{"formula": "clean (100)-oriented tungsten surface", "case": "one impact of a neutral 25 eV He atom, incident along the normal, on a line that passes 1.87 Å from W at the top and 0.60 Å from W 1.5 Å below the top, slab at 0 K", "xc": "r2SCAN molecular dynamics", "remark": "one trajectory, not a mean", "maximum helium penetration past the outermost surface atom (negative if short of it) [Å]": 0.82, "closest approach d_min of the incident particle to any W atom [Å]": 1.09, "max. recoil energy (target W atoms) [eV]": 1.01}